Computed values

Al3CaLa5 (No. 193) by DFT (r2SCAN) => mean Bader basin volume V_Bader of Ca 17.0 Å^3, mean Bader basin volume V_Bader of La 28.3 Å^3, mean Bader basin volume V_Bader of Al 38.4 Å^3
C40H32N2O4 (P-1) by r2SCAN+rVV10 => mean Bader basin volume V_Bader of C 10.5 Å^3, mean Bader basin volume V_Bader of H 6.0 Å^3, mean Bader basin volume V_Bader of O 16.0 Å^3, mean Bader basin volume V_Bader of N 14.2 Å^3
AlAs2Sc6Se3 (No. 12) by DFT (r2SCAN) => mean Bader basin volume V_Bader of Sc 11.7 Å^3, mean Bader basin volume V_Bader of Al 30.4 Å^3, mean Bader basin volume V_Bader of As 30.0 Å^3, mean Bader basin volume V_Bader of Se 29.8 Å^3
As3La4O2Sr2 (No. 139) by r2SCAN+rVV10 => mean Bader basin volume V_Bader of Sr 21.4 Å^3, mean Bader basin volume V_Bader of La 22.6 Å^3, mean Bader basin volume V_Bader of As 41.3 Å^3, mean Bader basin volume V_Bader of O 14.1 Å^3
PbNb2O6 (R3) by DFT (r2SCAN) => mean Bader basin volume V_Bader of Pb 23.6 Å^3, mean Bader basin volume V_Bader of Nb 9.1 Å^3, mean Bader basin volume V_Bader of O 13.6 Å^3
AgAsBa2 (No. 225) by r2SCAN+rVV10 => mean Bader basin volume V_Bader of Ba 27.7 Å^3, mean Bader basin volume V_Bader of Ag 32.5 Å^3, mean Bader basin volume V_Bader of As 38.8 Å^3
Au2BiCa8 (No. 12) by DFT (r2SCAN) => mean Bader basin volume V_Bader of Ca 20.0 Å^3, mean Bader basin volume V_Bader of Au 64.9 Å^3, mean Bader basin volume V_Bader of Bi 69.7 Å^3
In2NbZr3 (No. 65) by DFT (r2SCAN) => mean Bader basin volume V_Bader of Zr 17.8 Å^3, mean Bader basin volume V_Bader of Nb 23.6 Å^3, mean Bader basin volume V_Bader of In 26.1 Å^3
CuF8Hg2Sr (No. 2) by r2SCAN+U => mean Bader basin volume V_Bader of Sr 16.0 Å^3, mean Bader basin volume V_Bader of Cu 10.7 Å^3, mean Bader basin volume V_Bader of Hg 17.7 Å^3, mean Bader basin volume V_Bader of F 13.7 Å^3
Sc2Co2Sn (Immm) by DFT (r2SCAN) => mean Bader basin volume V_Bader of Sc 11.6 Å^3, mean Bader basin volume V_Bader of Co 19.0 Å^3, mean Bader basin volume V_Bader of Sn 25.2 Å^3
CeOTe2V (No. 12) by DFT (r2SCAN) => mean Bader basin volume V_Bader of Ce 19.3 Å^3, mean Bader basin volume V_Bader of V 11.9 Å^3, mean Bader basin volume V_Bader of O 12.7 Å^3, mean Bader basin volume V_Bader of Te 34.6 Å^3
CaCu2Mg2Si2 (No. 166) by DFT (r2SCAN) => mean Bader basin volume V_Bader of Ca 14.2 Å^3, mean Bader basin volume V_Bader of Mg 6.3 Å^3, mean Bader basin volume V_Bader of Cu 20.0 Å^3, mean Bader basin volume V_Bader of Si 29.4 Å^3